a GaMoScGe3(130) slab [C2, no. 5] was studied in r²SCAN, where its surface energy equals 1.2 J/m2.

Within r²SCAN, an AlGaMgO4(121) slab [Imma, no. 74] (remark: may be polar) is found to have a surface energy of 1.8 J/m2.

a MgCa3Ba4Na2B6N12(112) slab [C2/m, no. 12] was studied in r²SCAN (remark: perhaps lowered by a distortion), where its surface energy equals 1.1 J/m2.

a Sn12Sr4GeO15(11-20) slab [P3, no. 143] was studied in r²SCAN, where its surface energy equals 0.3 J/m2.

The (001) surface of TiS5 [Cmcm] was studied in r²SCAN+rVV10 (remark: perhaps lowered by a distortion), where its surface energy equals 0.3 J/m2.

an InPb2Te2I(001) slab [Cmcm, no. 63] was studied in r²SCAN, where its surface energy equals 0.2 J/m2.

Within r²SCAN, a RhMnSc2(111) slab [Fm-3m, no. 225] is found to have a surface energy of 1.4 J/m2.

an Os2ThP2(10-10) slab [P3_221, no. 154] was studied in r²SCAN (remark: may be polar), where its surface energy equals 1.9 J/m2.

a PtNiMg2(331) slab [Fm-3m, no. 225] was studied in r²SCAN, where its surface energy equals 1.5 J/m2.

a Be3GeTe5(011) slab [P1, no. 1] was studied in r²SCAN+rVV10 (remark: may be polar), where its surface energy equals 0.6 J/m2.

Within r²SCAN, a Mo8BeCa7Sr4Ba12O48(001) slab [Cm, no. 8] (remark: perhaps lowered by a distortion) is found to have a surface energy of 0.9 J/m2.

a Zn2GeTe4(001) slab [I-42m, no. 121] was studied in r²SCAN+rVV10, where its surface energy equals 0.5 J/m2.

Within r²SCAN, a Ru3GeSi2(001) slab [Pmma, no. 51] is found to have a surface energy of 0.9 J/m2.

a Bi2Na6O(221) slab [C2/c, no. 15] was studied in r²SCAN+rVV10 (remark: perhaps lowered by a distortion), where its surface energy equals 0.4 J/m2.

Within r²SCAN, the (10-14) surface of Ta8Ir8Cu3Ga3Sn5 [R3m] (remark: may be polar) is found to have a surface energy of 2.1 J/m2.

Within r²SCAN, an AlRh3Fe2(0001) slab [P-3m1, no. 164] is found to have a surface energy of 2.3 J/m2.

Within r²SCAN, a Ga4Ni24FeSi3(110) slab [Pm-3m, no. 221] is found to have a surface energy of 2.3 J/m2.

Within r²SCAN, the (115) surface of Ti4WGe5Sb5 [Fmmm] is found to have a surface energy of 0.9 J/m2.

a ThCuCsSe3(011) slab [Cmcm, no. 63] was studied in r²SCAN, where its surface energy equals 0.4 J/m2.

a TiMg2O3(10-14) slab [R3m, no. 160] was studied in r²SCAN (remark: may be polar), where its surface energy equals 1.4 J/m2.

Within r²SCAN, an α-Fe2O3(11-20) slab is found to have a surface energy of 1.4 J/m2. As measured, Fe2O3 (R-3c) has a mean surface energy of 1.35 J/m² (300 K).

Within r²SCAN, the (11-20) surface of Be3TaN3 [P-6m2] is found to have a surface energy of 2.6 J/m2.

an Ag3Sr4As3I2(0001) slab [R3m, no. 160] was studied in PBEsol, where its surface energy equals 0.0 J/m2.

Within r²SCAN, a Hf7N(11-21) slab [P6_3/mmc, no. 194] is found to have a surface energy of 2.1 J/m2.

Within r²SCAN, a Mo2ThO8(102) slab [P4/mcc, no. 124] is found to have a surface energy of 0.3 J/m2.

a GaLiO2(100) slab [Fd-3m, no. 227] was studied in r²SCAN, where its surface energy equals 0.9 J/m2.

Within r²SCAN, a Be2CdS3(110) slab [Cmc2_1, no. 36] is found to have a surface energy of 0.5 J/m2.

an Al4Cd4LiNa3P8(-122) slab [P1, no. 1] was studied in r²SCAN, where its surface energy equals 0.6 J/m2.

Within r²SCAN, a TcBaK3Sb3F24(001) slab [Pmm2, no. 25] (remark: may be polar) is found to have a surface energy of 0.3 J/m2.

an Al4ZnNb10(001) slab [P2/m, no. 10] was studied in r²SCAN, where its surface energy equals 2.2 J/m2.

The (11-20) surface of SrCaTiGeO6 [R3] was studied in r²SCAN, where its surface energy equals 1.3 J/m2.

a Zn5O4F2(100) slab [Cm, no. 8] was studied in r²SCAN (remark: may be polar), where its surface energy equals 0.4 J/m2.